* ZrTi2AgN in P4/mmm, #123, uniaxial [110] strain of -1%: DFT (PBEsol) (remark: without LO-TO splitting) highest Γ-point phonon frequency 645 cm-1
* Ti2AgAl3 in Cmmm, #65: HSE06 hybrid DFT (remark: without LO-TO splitting) highest Γ-point phonon frequency 340 cm-1
* TiGe2 in P6222: HISS (remark: without LO-TO splitting) highest Γ-point phonon frequency 292 cm-1
* KMg4Sb3 in P4/mmm, #123, at 2 gigapascals: r2SCAN meta-GGA (remark: without LO-TO splitting) highest Γ-point phonon frequency 290 cm-1
* Ca2In3GaTe8 in Pm: HSEsol (remark: without LO-TO splitting) highest Γ-point phonon frequency 225 cm-1
* Sc2GeSb in R-3m, #166: MACE-MPA-0 (machine-learned potential) (remark: without LO-TO splitting) highest Γ-point phonon frequency 214 cm-1
* Sn3Ge4C in P3m1, #156, uniaxial [0001] strain of -1%: r2SCAN meta-GGA (remark: without LO-TO splitting) highest Γ-point phonon frequency 579 cm-1
* NbNi2 in Immm, #71: vdW-DF-cx (remark: doubtful: the differences between the cells may be largely numerical noise or rounding; without LO-TO splitting) highest Γ-point phonon frequency 259 cm-1